Crystal & Symmetry & Theory & Result \\
\hline
Ni5GaP & P4/mmm & HSE06 & computed energy gap 0.0 eV \\
monoclinic EuCO$_{3}$F & C2, No. 5 & r²SCAN & magnetic moment 1.0 μB/atom \\
orthorhombic SrCs$_{2}$Br$_{3}$Cl & Immm, No. 71 & HSE06 & computed energy gap 5.6 eV \\
monoclinic C$_{5}$H$_{3}$AgBrNO$_{3}$S & C2/c, No. 15 & r2SCAN+rVV10 & mean atoms-in-molecules (AIM) charge on Ag 0.69 e; mean atoms-in-molecules (AIM) charge on C 0.19 e; mean atoms-in-molecules (AIM) charge on O -1.38 e; mean atoms-in-molecules (AIM) charge on N -1.28 e; mean atoms-in-molecules (AIM) charge on H 0.13 e; mean atoms-in-molecules (AIM) charge on S 3.42 e \\
rhombohedral PtZnO$_{3}$ & R$\bar{3}$, No. 148 & r²SCAN & E above hull 40 meV per atom; energy of cohesion 4.15 eV atom⁻¹; D$_{calc}$ 9.44 g/cc; SOC-corrected formation energy -1.029 eV atom⁻¹ \\
hexagonal BiSnCs & P6$_{3}$mc, No. 186 & r2SCAN+rVV10 shifted to the HSE06 gap & computed onset–gap separation (E$_{onset}$ − E$_{gap}$) 0.09 eV; E$_{onset}$ (direct absorption, α = 10/μm) 1.39 eV; α$_{dir}$(589 nm) 28 per μm; ideal solar cell efficiency for a 0.5 μm thick absorber with direct absorption only 2.3 % \\
orthorhombic Ga$_{5}$AuRh$_{6}$ & Cmmm, No. 65 & r²SCAN & Fermi-level DOS including spin-orbit effects 0.22 per eV per atom \\
cubic IrMnTiZr & F$\bar{4}$3m, No. 216 & r²SCAN & optical reflectivity R at 450 nm 64 %; optical reflectivity R at 550 nm 61 %; optical reflectivity R at 633 nm 57 %; optical reflectivity R at 650 nm 57 % \\